Sc5SiTe4 (space group I4/m) was studied in DFT (PBEsol), where its stiffness matrix element C33 equals 178.5 GPa, its stiffness matrix element C44 equals 26.99 GPa, its Poisson's ratio from the Hill-averaged bulk and shear moduli equals 0.270, its polycrystalline P-wave velocity equals 4.723 km/s, its polycrystalline transverse sound velocity equals 2.651 km/s and its elastic-constant Debye temperature T_D equals 306.3 K.
Within DFT (PBEsol), HfAg3KTe4 (space group P-43m, No. 215) is found to have a static dielectric constant of 7.0.
delafossite AlAgO2 (space group R-3m, No. 166) was studied in DSH, where its photon energy at which the absorption coefficient reaches 10 μm⁻¹ equals 5.009 eV, its optical reflectance for 589 nm light equals 13.21 %, its index of refraction at 589 nm equals 2.142, its extinction coefficient at 589 nm equals 0.000, its index of refraction at 193 nm equals 2.386 and its extinction coefficient at 193 nm equals 2.092.
Al5NbTa2 (space group I4/mmm, No. 139) was studied in r2SCAN meta-GGA, where its E_f equals -0.35 eV per atom.
Sn2FeLiO6 (space group R3, No. 146) (spins parallel) was studied in DSH, where its net magnetic moment μ equals 0.50 μB per atom.
ZnHg2MgTe4 (space group P-4m2, No. 115) was studied in DD-RSH-CAM, where its calculated minimum direct energy gap equals 1.313 eV.
Nb3SnS6 (space group P6322) was studied in r2SCAN meta-GGA, where its calculated energy gap equals 0.00 eV.
Within DFT-LDA, Ni2ZrGe (space group P6_3/mmc, No. 194) (+2.4% biaxial strain in the (0001) plane, other dimensions held) is found to have a DOS within ~0.2 eV of E_F of 0.694 states/eV per atom.
LaBaS2F (space group P4/nmm, No. 129) was studied in DFT (PBEsol), where its E_f equals -2.63 eV per atom.
Within rev-vdW-DF2, CdGe3Zn2O6 (space group Cmm2, No. 35) (remark: doubtful: the gap is so narrow that the bands may be crossed or inverted) is found to have a calculated minimum direct energy gap of 0.067 eV.
Within HSE06 hybrid DFT, BaHg2P2 (space group P-3m1) is found to have a DOS within ~0.2 eV of E_F of 0.031 states/eV per atom.
Within HSE06 hybrid DFT, Rh2YMgSi2 (space group P-3m1, No. 164) is found to have a DOS within ~0.2 eV of E_F of 0.310 states/eV per atom, a VRH shear modulus G of 67.59 GPa, an isotropic Young's modulus in the Voigt–Reuss–Hill (VRH) scheme of 171.2 GPa, a stiffness matrix element C11 of 245.9 GPa, a stiffness matrix element C12 of 95.21 GPa and a stiffness matrix element C13 of 65.28 GPa.